Simulation summary

## Ba2Au3Ga (Fmmm, no. 69)
r2SCAN results
ratio of absorption cross-section to particle volume for a small sphere suspended in water at wavelengths of 400 to 700 nm: 34 μm²/μm³
ratio of absorption cross-section to particle volume for a small sphere suspended in water at wavelengths of 700 to 1350 nm: 8.2 μm²/μm³

## BaLaAu2Sb2 (P63/mmc, no. 194)
r2SCAN+rVV10 results
ratio of absorption cross-section to particle volume for a small sphere suspended in water at wavelengths of 400 to 700 nm: 13 μm²/μm³
ratio of absorption cross-section to particle volume for a small sphere suspended in water at wavelengths of 700 to 1350 nm: 3.8 μm²/μm³

## Sr3Zn2In4 (C2/m, no. 12)
r2SCAN results
ratio of absorption cross-section to particle volume for a small sphere suspended in water at wavelengths of 400 to 700 nm: 19 μm²/μm³
ratio of absorption cross-section to particle volume for a small sphere suspended in water at wavelengths of 700 to 1350 nm: 5.5 μm²/μm³

## CaZrIr (P4/nmm, no. 129)
r2SCAN results
ratio of absorption cross-section to particle volume for a small sphere suspended in water at wavelengths of 400 to 700 nm: 19 μm²/μm³
ratio of absorption cross-section to particle volume for a small sphere suspended in water at wavelengths of 700 to 1350 nm: 5.6 μm²/μm³

## Sr3Ag2Ge4 (C2/m, no. 12)
r2SCAN results
ratio of absorption cross-section to particle volume for a small sphere suspended in water at wavelengths of 400 to 700 nm: 15 μm²/μm³
ratio of absorption cross-section to particle volume for a small sphere suspended in water at wavelengths of 700 to 1350 nm: 6.7 μm²/μm³

## BaAuAs2 (Cmcm, no. 63)
r2SCAN+rVV10 results
ratio of absorption cross-section to particle volume for a small sphere suspended in water at wavelengths of 400 to 700 nm: 19 μm²/μm³
ratio of absorption cross-section to particle volume for a small sphere suspended in water at wavelengths of 700 to 1350 nm: 8.2 μm²/μm³

## Mg2PdAl (P63/mmc, no. 194)
r2SCAN results
ratio of absorption cross-section to particle volume for a small sphere suspended in water at wavelengths of 400 to 700 nm: 18 μm²/μm³
ratio of absorption cross-section to particle volume for a small sphere suspended in water at wavelengths of 700 to 1350 nm: 4.5 μm²/μm³

## LaNi4P12 (Im-3, no. 204)
r2SCAN results
ratio of absorption cross-section to particle volume for a small sphere suspended in water at wavelengths of 400 to 700 nm: 13 μm²/μm³
ratio of absorption cross-section to particle volume for a small sphere suspended in water at wavelengths of 700 to 1350 nm: 5.5 μm²/μm³

## ScZrPd (P4mm, no. 99)
r2SCAN results
ratio of absorption cross-section to particle volume for a small sphere suspended in water at wavelengths of 400 to 700 nm: 23 μm²/μm³
ratio of absorption cross-section to particle volume for a small sphere suspended in water at wavelengths of 700 to 1350 nm: 4.7 μm²/μm³

## TaNi9Al2 (P4/mmm, no. 123)
r2SCAN results
ratio of absorption cross-section to particle volume for a small sphere suspended in water at wavelengths of 400 to 700 nm: 13 μm²/μm³
ratio of absorption cross-section to particle volume for a small sphere suspended in water at wavelengths of 700 to 1350 nm: 2.3 μm²/μm³

## LaZn5Ga7 (Imm2, no. 44)
r2SCAN results
ratio of absorption cross-section to particle volume for a small sphere suspended in water at wavelengths of 400 to 700 nm: 6.9 μm²/μm³
ratio of absorption cross-section to particle volume for a small sphere suspended in water at wavelengths of 700 to 1350 nm: 1.6 μm²/μm³

## ordered Mg0.5Zn0.5In7 (P4/mmm, no. 123)
r2SCAN results
ratio of absorption cross-section to particle volume for a small sphere suspended in water at wavelengths of 400 to 700 nm: 3.1 μm²/μm³
ratio of absorption cross-section to particle volume for a small sphere suspended in water at wavelengths of 700 to 1350 nm: 0.88 μm²/μm³

## Ba4Se3Cl (I4/mmm)
r2SCAN+rVV10 results
ratio of absorption cross-section to particle volume for a small sphere suspended in water at wavelengths of 400 to 700 nm: 0.62 μm²/μm³
ratio of absorption cross-section to particle volume for a small sphere suspended in water at wavelengths of 700 to 1350 nm: 25 μm²/μm³

## KIn4 (I4/mmm, no. 139)
r2SCAN results
ratio of absorption cross-section to particle volume for a small sphere suspended in water at wavelengths of 400 to 700 nm: 16 μm²/μm³
ratio of absorption cross-section to particle volume for a small sphere suspended in water at wavelengths of 700 to 1350 nm: 4.9 μm²/μm³

## VW2Cr (P4/mmm, no. 123)
r2SCAN results
ratio of absorption cross-section to particle volume for a small sphere suspended in water at wavelengths of 400 to 700 nm: 9.7 μm²/μm³
ratio of absorption cross-section to particle volume for a small sphere suspended in water at wavelengths of 700 to 1350 nm: 4.2 μm²/μm³

## Mg2Pd3Cu (P-3m1, no. 164)
r2SCAN results
ratio of absorption cross-section to particle volume for a small sphere suspended in water at wavelengths of 400 to 700 nm: 23 μm²/μm³
ratio of absorption cross-section to particle volume for a small sphere suspended in water at wavelengths of 700 to 1350 nm: 4.7 μm²/μm³